{"formula": "Ru2Ni2Ge3Si", "sg": "Pm, #6", "xc": "PET-OMat-S (machine-learned potential)", "heat of formation [eV atom⁻¹]": -0.31}
{"formula": "UFe4C4", "sg": "I4/m, #87", "xc": "mBEEF", "remark": "doubtful: it includes the strain energy of another functional's geometry", "heat of formation [eV atom⁻¹]": 0.16}
{"formula": "PtNiCu3Al5", "sg": "P4mm, #99", "xc": "LDA", "remark": "doubtful: it includes the strain energy of another functional's geometry", "heat of formation [eV atom⁻¹]": -0.46}
{"formula": "HfPd9Ga2", "sg": "P4/mmm, #123", "xc": "BEEF-vdW", "heat of formation [eV atom⁻¹]": -0.59}
{"formula": "CaNiSb2", "sg": "P4/nmm, #129", "xc": "rMS-RPBEl", "remark": "doubtful: it includes the strain energy of another functional's geometry", "heat of formation [eV atom⁻¹]": -0.54}
{"formula": "Fe7SnAl4", "sg": "P-3m1", "xc": "MACE-MPA-0 (machine-learned potential)", "heat of formation [eV atom⁻¹]": -0.17}
{"formula": "HfFe2Sn3", "sg": "Cmmm", "xc": "TM", "remark": "doubtful: it includes the strain energy of another functional's geometry", "heat of formation [eV atom⁻¹]": -0.05}
{"formula": "Ti2FeCu9", "sg": "P4/mmm, #123", "xc": "PET-OMat-S (machine-learned potential)", "heat of formation [eV atom⁻¹]": 0.13}
{"formula": "Ta2In3", "sg": "P4/m, #83", "xc": "MACE-MPA-0 (machine-learned potential)", "heat of formation [eV atom⁻¹]": 0.27}
{"formula": "Hf4InGaN2", "sg": "P-6m2, #187", "xc": "PBEsol", "heat of formation [eV atom⁻¹]": -1.23}
{"formula": "Cu2FeGeSe4", "sg": "Pmn21, #31", "xc": "r²SCAN", "remark": "not the ground state; doubtful: it includes the strain energy of another functional's geometry", "heat of formation [eV atom⁻¹]": -0.31}
{"formula": "Cr6FePd5", "sg": "Immm, #71", "xc": "r²SCAN", "remark": "doubtful: it includes the strain energy of another functional's geometry", "heat of formation [eV atom⁻¹]": 0.33}
{"formula": "Y5ScFe2O2", "sg": "Amm2", "xc": "HSE06", "remark": "doubtful: the cell isn't fully relaxed", "heat of formation [eV atom⁻¹]": -1.16}
{"formula": "SrNiBr6", "sg": "R-3, #148", "xc": "PBEsol", "heat of formation [eV atom⁻¹]": -1.00}
{"formula": "Fr2Sb3", "sg": "Fmmm", "xc": "PBEsol", "heat of formation [eV atom⁻¹]": -0.30}
{"formula": "Nb3Ru4Cu", "sg": "I4/mmm, #139", "xc": "PBEsol", "heat of formation [eV atom⁻¹]": -0.21}